Calculations on In4AlN2As3 (11-20) (space group No. 160) (d_slab = 5.9 Å) with PET-OMat-S (machine-learned potential) yield an E_surf of 0.46 J/m².